## hexagonal osmium monoboride (space group P6_3/mmc), (10-11) surface plane
DFT (PBE) results
work function Φ: 5.0 eV

## cubic Al12Re (space group Im-3), (211) surface plane
DFT (r2SCAN) results
work function Φ: 4.2 eV

## BaLuSnS (space group Cmcm), (010) surface
DFT (r2SCAN) results
work function Φ: 1.1 eV

## CsCl-type YTl (space group Pm-3m), (111) surface
DFT (PBE) results
work function Φ: 3.6 eV

## hexagonal CuHoSi (space group P6_3/mmc), (10-12) surface plane
DFT (r2SCAN) results
work function Φ: 3.3 eV

## cubic MnV (space group Pm-3m), (211) surface plane
DFT (r2SCAN) results
work function Φ: 3.9 eV

## L12 Pt3Y (space group Pm-3m), (110) surface plane
DFT (PBE) results
work function Φ: 4.3 eV

## tetragonal BaGe2Ir2 (space group I4/mmm), (001) surface plane
r²SCAN+rVV10 results
work function Φ: 1.6 eV